First-principles data

Calculations on SiCl2* → SiCl* + Cl* on the Si-terminated (10-11) surface of hexagonal MoSi2 with RPBE//rev-vdW-DF2 (remark: the saddle has no imaginary mode on a rigid slab; the surface itself rearranges) yield an ETS − EIS, with the adsorbed reactant as initial state of 0.51 eV and a TS energy vs. gas-phase reactant of -1.11 eV.